Computed values

Crystal  Case  Method  Remark  Result
Pt_4/graphene  prior to any reaction with the substrate  r2SCAN+rVV10  this method missed its lab check; the flat form may be barely stable, or a saddle  energy of the heaped or upright form less the flat-lying form -1.77 eV
SiHI* → SiI* + H* on the Si-terminated NiSi2(111) surface  -  harmonic transition-state theory on r2SCAN+rVV10//rev-vdW-DF2  the same calculation in rev-vdW-DF2 missed its lab check on barriers  log10 of the forward rate coefficient in s⁻¹ at 200 °C 10.2; log10 of the forward rate coefficient in s⁻¹ at 300 °C 10.7; log10 of the forward rate coefficient in s⁻¹ at 400 °C 11.0; log10 of the reverse rate coefficient in s⁻¹ per surface site at 300 °C, for unit coverages of the reacting species 8.5
reaction SiH2(NiPr2)(g) + e⁻ → SiH2⁺(g) + NiPr2(g) + 2e⁻  -  r2SCAN-D4//ωB97X-D3(BJ)  not checked against measurements  thermochemical threshold Eth(0 K) 11.89 eV
amorphous InGaZnO4 of low density (5.24 g/cm³)  O atom (bonded to 1 In, 1 Ga and 1 Zn; 3.66 Å from the defect) at interstitial H (charge -1; as a hydroxyl; nearest metals Ga at 2.6 Å, In at 2.7 Å, In at 2.7 Å, In at 2.9 Å and Zn at 3.0 Å)  DFT (r2SCAN)  not checked against measurements; a learned potential made the glass; metals trap two of the electrons, and in HSE06 such forms are almost never as stable as charge +1; includes a lasting rearrangement of the glass; without the cell's charged background, about 0.2 eV higher per unit of positive charge; with the core hole its sign may differ  initial-state O 1s core-level shift (CLS) from the mean O binding energy in the defect-free film 0.06 eV; initial-state O 1s core-level binding energy shift relative to the same atom in the defect-free structure -0.03 eV